Simulation summary

At the r2SCAN level, the chromium interstitial (Cr$_{i}$) in quartz (O$_{2}$Si) (space group P3$_{2}$21) (remark: a lower state may be missing; the guest may have taken a host atom's site) shows an unpaired-spin count for q = -2 of 4 and a m$_{loc}$(Cr), q = -2, PAW-sphere projection of 3.23 μ_B.
According to LAK on r2SCAN geometries, an O atom (bonded to 2 In and 2 Zn at 2.01 to 2.28 Å) in In-Zn-O in the amorphous phase (In:Zn at. ratio 2:1) (pristine, quenched model 6) (remark: such values missed their lab check; a learned potential made the glass) has a nuclear quadrupole coupling constant C_Q of ¹⁷O of 1.82 MHz.
At the r2SCAN+rVV10 level, zinc blende GaN with Be on 4.17% of the cation sites and Si on 4.17% of the cation sites (stress-free, one quasi-random Ga44Be2Si2N48 cell) shows an effective CN of N of 3.9 and a mean bond length of nitrogen atoms of 1.924 Å.
According to r2SCAN (VASP), Fe substituting for In at the (111) coherent twin boundary in InP (space group F-43m) (rotational twin, defect charge q = 0) has a Bader charge of Fe at the site nearest the fault plane of 0.9 e, a closest iron–phosphorus contact at the position nearest the plane of the fault of 2.373 Å, an off-center displacement of Fe at the site closest to the fault plane of 0.01 Å, a Bader charge of Fe far from the fault of 0.9 e, a smallest iron–phosphorus separation well away from the fault of 2.375 Å and a distance of the Fe atom from its ideal site in the bulk-like region far from the fault of 0.01 Å.
At the HISS level, a Ga vacancy near the interface of amorphous Al$_{2}$O$_{3}$ on amorphous InGaZnO$_{4}$ (2.2 angstroms inside the InGaZnO$_{4}$ (amorphous) from interface 1) (remark: one site in one model; a metastable level in HSE06; the glass itself may hold the carrier; an unsure charge correction; the same calculation in HSE06 missed its lab check) shows an ε(-1/-2) − E$_{VBM}$, a-InGaZnO$_{4}$ of 2.85 eV.
At the r2SCAN level, CuI (space group F-43m) (in tension along [111], other stresses relaxed) shows an ε$_{trans}$ along [1-10] at ε$_{axial}$ = +13.8% of -2.7 %, an ε$_{trans}$ along [1-10] at ε$_{axial}$ = +14.4% of -2.6 % and an ε$_{trans}$ along [1-10] at ε$_{axial}$ = +15% of 0.9 %.
At the r2SCAN level, an In atom (neighbours O at 2.17, 2.19, 2.20, 2.24 and 2.26 Å; H at 1.87 Å; nearest metal Ga at 3.15 Å; 1.87 Å from the defect) at an O vacancy with one H 2.2 Å away (charge -1; as H on metal; the missing O was bonded to 1 In and 2 Ga; the metals nearest to the vacant site are Ga at 1.0 Å, Ga at 1.8 Å, In at 2.7 Å, In at 3.0 Å and Zn at 3.4 Å) in amorphous In-Ga-Zn-O (In:Ga:Zn = 2:1:1) (remark: such values missed their lab check, which had only other elements; a learned potential made the glass; metals trap two of the electrons, and in HSE06 such forms are almost never as stable as charge +1) shows a quadrupole coupling constant C_Q of ¹¹⁵In of -166 MHz and an electric field gradient asymmetry parameter of 0.32.
At the r2SCAN+rVV10 level, an Al atom (in CH3AlClO3; bonded to O and Cl, and to 3 O of the surface) of the adsorbed product of the step O-AlMeCl* + O3 → O-AlCl(OOOMe)* (earlier: AlMe2Cl monomer binds at O-H and loses Me as CH4) on hydroxyl-covered (0001) face of alpha-Al$_{2}$O$_{3}$ bearing 15.3 bridged OH groups per square nanometre (surface coverage 0.73 nm⁻²) (remark: the product may have lower forms) shows an Al–O bond length of 1.87 Å, an Al–Cl bond length of 2.31 Å, a shortest Al–O bond length to the surface of 1.73 Å, a maximum Al–O bond distance to the substrate of 1.94 Å and a z − z(top heavy atom of the adsorbate-free surface) of 0.9 Å.
At the r2SCAN+rVV10 + SOC level, F adatom, S side, on free-standing monolayer Janus 2H-WSSe (remark: such values missed their lab check) shows a (+/0) donor level above the valence band of 0.28 eV, a (+/0) donor level below the conduction band of 1.29 eV, an absolute (+1/0) transition level (vacuum level = 0) of -5.14 eV, a (0/−) acceptor level above the valence band of 0.90 eV, a (0/−) acceptor level below the conduction band of 0.68 eV and an absolute (0/-1) transition level (vacuum level = 0) of -4.53 eV.
According to r2SCAN, R3m InGaZnO$_{4}$ with W substituted for 4% of the Zn atoms (4.9×10²⁰ cm⁻³) (layered host with Ga and Zn in separate planes, neutral periodic dopants, undoped r2SCAN lattice kept, Wyckoff site symmetry 3m, no SOC) (remark: the same calculation in HSE06 missed its lab check) has a c-axis optical effective mass of the undoped host at the same electron density in the rigid-band approximation of 0.424 m0 and an optical effective mass for E ⊥ c (pure host, rigid bands, equal electron count) of 0.411 m0.
At the binary-encounter-Bethe (BEB) theory on G0W0 levels//ωB97X-D3(BJ) level, gaseous As(NCO)3 (name: tris(isocyanato)arsine) (remark: this method missed its lab check) shows a peak value of the total electron ionisation cross-section Q$_{ion}$ of 16.6 Å².
According to r2SCAN-D4//ωB97X-D3(BJ), the gas-phase dissociative ionization e⁻ + Cr(CO)4(NCMe) → Cr(CO)4⁺ + MeCN + 2 e⁻ (NCMe: acetonitrile) (remark: not checked against measurements; a ground state's spin is unsure) has a thermochemical threshold at 0 K of 9.22 eV.
According to harmonic transition-state theory on rev-vdW-DF2, the reaction Si2H6* → 2 SiH3* on Si-terminated IrSi(011) (axes b < a < c) precovered with 5.1 F per nm² (1.57 nm² cell) (remark: this method missed its lab check on clean surfaces' barriers; only an estimate, as no saddle converged; further bonds break past the saddle) has a log10 of the reverse rate constant in s⁻¹ at 300 °C, per site at unit coverages of -13.4.
According to r2SCAN+rVV10, arsenic-substituted Al$_{0.67}$Sc$_{0.33}$N in the layered hexagonal structure held planar, with 2.08% of anion sites occupied by As (stress-free, Al$_{32}$Sc$_{16}$N$_{47}$As SQS supercell, one configuration) has a volume per cation of 22.26 Å^3 and an axial ratio c/a of 1.265.
At the HSE06 level, N on O's site near the interface of amorphous Al2O3 on amorphous InGa3Zn2O8 (6.3 Å into the amorphous InGa3Zn2O8 from interface 1, at a site bonded to 1 Ga + 2 In + 1 Zn) (remark: one site in one model; shallow levels aren't counted; includes a wider rearrangement of the stack; a more oxidized form may be more stable) shows a thermodynamically stable charge state with E$_{F}$ at the valence band maximum of amorphous InGa$_{3}$Zn$_{2}$O$_{8}$ of 5 e and an equilibrium charge state at E$_{F}$ = E$_{C}$ in a-InGa$_{3}$Zn$_{2}$O$_{8}$ of -1 e.
According to PBEsol on HSE06 geometries, substitutional nitrogen on the oxygen site paired with substitutional lanthanum on the zirconium site (NO–LaZr) in monoclinic O$_{2}$Zr (charge -1, spin 1/2, on the O site with 4 Zr at a mean 2.21 Å, about C1 symmetry, nucleus: O with 4 Zr at 2.12 to 2.36 Å, 2.6 Å from the atom with the most spin) (remark: this charge is never the stable one) has a Fermi contact hyperfine coupling a$_{iso}$ of ¹⁷O of -12.9 MHz, a ¹⁷O anisotropic HFCC A$_{aniso}$ (A∥ = A$_{iso}$ + 2A_aniso) of -7.28 MHz, a nuclear quadrupole coupling constant of ¹⁷O of -0.88 MHz and an integrated spin magnetization in the atom's Voronoi volume of 0.045 electrons.